Computed values

When hexagonal ordered In₁.₅Al₀.₅O₃ (P6̄m2) (under uniaxial strain of +1.6% in the [112̄0] direction) is calculated with PBEsol, the total energy per atom referenced to zero strain is 1.278 meV/atom and the applied uniaxial stress (σ > 0 for tension) is 2.249 GPa.
We ran optPBE-vdW on cubic LuBa₂PO₆ (Fm3̄m) ((001)-plane biaxial strain: +1.6%) and found that its total energy per atom referenced to zero strain is 5.317 meV/atom and its average in-plane stress (σ_xx + σ_yy)/2 (tensile > 0) is 4.241 GPa.